DFT results

[rev-vdW-DF2] hexagonal ordered Ga0.5Al0.5Te in P-6m2, hexagonal (remark: without LO-TO splitting): top optical phonon = 426 cm-1
[r²SCAN] Rh2Pt4In7Sn in Pm: volume = 20.8 Å³/atom